Computed values

When a neutral Si-site vacancy (VSi) (site 1 of 3) in Zr<sub>2</sub>RhPt<sub>3</sub>Si<sub>4</sub> (space group P-4m2) (40-site supercell) is calculated with MS-B86bl, the density of states N(E) averaged over approximately E<sub>F</sub> ± 0.4 eV is 0.332 states/eV per atom.
We ran r²SCAN+SOC on Na at the Sr position (NaSr) in SrIrGe<sub>2</sub> (space group C2/c) (substituted fraction x = 1/8) (remark: doubtful: it includes the strain energy of another functional's geometry) and found that its ΔE<sub>sub</sub> is 1.84 eV.
We ran GGA-PBEsol on TaPd<sub>2</sub>Au<sub>6</sub> (space group C2/m) (remark: doubtful) and found that its density of states N(E) averaged over approximately E<sub>F</sub> ± 0.2 eV is 0.473 states/eV per atom.
When W<sub>2</sub>MoN<sub>3</sub> (space group P-6m2) is calculated with PET-MAD-S 1.6 (machine-learned potential) (remark: without LO-TO splitting), the maximum zone-center phonon frequency (no LO-TO splitting) is 479 cm⁻¹.